Formula; Symmetry; Case; experiment; Method; Remark; Result
AlGaP2; P-4m2, tetragonal; Fe_{Al} defect, x_Fe = 25%; -; DFT (LDA); doubtful: the moment doesn't fit the electron count, so bands are partly filled on this k-mesh; calculated HOMO-LUMO energy gap ΔEHL 0.000 eV
ZrWSi4; F222, orthorhombic; -; -; DFT-PBE; -; V/N 15 Å3/atom
Hg2AsI; R3m, rhombohedral; Ge_{As} defect, on 1 of 7 sublattice sites; -; DFT-PBEsol; -; "length of lattice vector a 4.487 Å; c-axis lattice parameter 22.97 Å; doped-site bond distance d_avg, averaged over the 4 nearest neighbours 2.563 Å; relative variation of the volume per atom -0.036 %"
Hf3Zr3C2N2; P1, triclinic; Va_{Zr} (q = 0) defect (next to 3 C), 30-atom supercell, referenced to the pure elements; -; DFT (LDA); -; E_f 5.3 eV
titanium disilicide; C2/c, monoclinic; Al_{Si} defect (12-fold site), on 1 of 20 sublattice sites; -; DFT-PBEsol; -; N(E) within ~0.4 eV of EF 0.274 states/eV per atom
TiTaGe2Si2; F222, orthorhombic; (110)-oriented surface, film 6.3 angstroms in thickness; -; vdW-DF; -; vacuum work function 4.6 eV
alumina; R3m, rhombohedral; N_{O} defect (site 2 of 3), on 1 of 21 sublattice sites; undoped Al2O3 (phase not stated): band gap 8.9 eV; HSE06@PBE; -; "calculated widest band gap in the vicinity of the Fermi level 2.876 eV; calculated HOMO-LUMO energy gap ΔEHL 2.208 eV; net spin magnetisation per cell 1 Bohr magnetons; largest single-site spin moment (m_max) 0.242 Bohr magnetons"
GaAl3As4; Pm, monoclinic; Ge_{Al} defect (site 1 of 6), x_Ge = 8.33%; undoped Ga0.25Al0.75As (alloy, F-43m): band gap 2.0 eV (300 K, indirect, Schottky barrier photoresponse); DFT-PBE; -; "calculated widest band gap in the vicinity of the Fermi level 0.394 eV; calculated HOMO-LUMO energy gap ΔEHL 0.000 eV"